Simulation summary

formula	space group	functional	result
SrY(BO3)2	R-3, no. 148	r2SCAN	O quadrupolar coupling constant CQ (absolute value) 1.68 MHz; highest NQR transition frequency for O 0.461 MHz
YRu2Ga2B	P4/mmm, no. 123	r2SCAN	B quadrupolar coupling constant CQ (absolute value) 1.56 MHz; highest NQR transition frequency for B 0.779 MHz
Pt6Cu2In	P42/mnm, no. 136	r2SCAN	In quadrupolar coupling constant CQ (absolute value) 126 MHz; highest NQR transition frequency for In 21.0 MHz
LaCu2Zn	P63/mmc	r2SCAN	Cu quadrupolar coupling constant CQ (absolute value) 40.3 MHz; highest NQR transition frequency for Cu 20.1 MHz; EFG tensor eigenvalue Vzz for Zn 8.51 ×10²¹ V/m²; Zn quadrupolar asymmetry parameter ηQ 0.00; Zn quadrupolar coupling constant CQ (absolute value) 25.1 MHz; highest NQR transition frequency for Zn 7.53 MHz
CrSbO2F6	P-1, no. 2	r2SCAN+U+rVV10	Sb quadrupolar coupling constant CQ (absolute value) 82.8 MHz; highest NQR transition frequency for Sb 22.1 MHz
LaScZn2In2	P3m1, no. 156	r2SCAN	Sc quadrupolar coupling constant CQ (absolute value) 9.34 MHz; highest NQR transition frequency for Sc 2.00 MHz
BaPdO2	Cmcm, no. 63	r2SCAN	O quadrupolar coupling constant CQ (absolute value) 5.43 MHz; highest NQR transition frequency for O 1.62 MHz
Sr2Ni15Cu2	R-3m, no. 166	r2SCAN	Cu quadrupolar coupling constant CQ (absolute value) 12.6 MHz; highest NQR transition frequency for Cu 6.31 MHz
NaBeMnSe3	Cmcm, no. 63	r2SCAN	Be quadrupolar coupling constant CQ (absolute value) 0.107 MHz; highest NQR transition frequency for Be 0.058 MHz; EFG tensor eigenvalue Vzz for Mn 2.04 ×10²¹ V/m²; Mn quadrupolar asymmetry parameter ηQ 0.02; Mn quadrupolar coupling constant CQ (absolute value) 16.3 MHz; highest NQR transition frequency for Mn 4.89 MHz
Rb3CaAs2O6	P-3m1	r2SCAN	As quadrupolar coupling constant CQ (absolute value) 108 MHz; highest NQR transition frequency for As 53.8 MHz; EFG tensor eigenvalue Vzz for O 10.7 ×10²¹ V/m²; O quadrupolar asymmetry parameter ηQ 0.19; O quadrupolar coupling constant CQ (absolute value) 6.60 MHz; highest NQR transition frequency for O 1.97 MHz
MgNiSn	Pnma	r2SCAN	Ni quadrupolar coupling constant CQ (absolute value) 9.79 MHz; highest NQR transition frequency for Ni 5.21 MHz; EFG tensor eigenvalue Vzz for Sn 16.4 ×10²¹ V/m²; Sn quadrupolar asymmetry parameter ηQ 0.66
NaHf2(AsO4)3	R-3c	r2SCAN	Hf quadrupolar coupling constant CQ (absolute value) 164 MHz; highest NQR transition frequency for Hf 35.2 MHz; EFG tensor eigenvalue Vzz for As 1.87 ×10²¹ V/m²; As quadrupolar asymmetry parameter ηQ 0.06; As quadrupolar coupling constant CQ (absolute value) 14.1 MHz; highest NQR transition frequency for As 7.03 MHz
BaTc2O8	C2/m, no. 12	r2SCAN	Tc quadrupolar coupling constant CQ (absolute value) 13.2 MHz; highest NQR transition frequency for Tc 2.14 MHz
Hf6CoAl2	P-62m	r2SCAN	Al quadrupolar coupling constant CQ (absolute value) 10.6 MHz; highest NQR transition frequency for Al 3.17 MHz
CsCuBeS2	Cmme, no. 67	r2SCAN	Cu quadrupolar coupling constant CQ (absolute value) 57.1 MHz; highest NQR transition frequency for Cu 28.9 MHz; EFG tensor eigenvalue Vzz for Be -0.045 ×10²¹ V/m²; Be quadrupolar asymmetry parameter ηQ 0.39; Be quadrupolar coupling constant CQ (absolute value) 0.058 MHz; highest NQR transition frequency for Be 0.030 MHz
La2NiCu	Amm2	r2SCAN	Cu quadrupolar coupling constant CQ (absolute value) 26.7 MHz; highest NQR transition frequency for Cu 14.5 MHz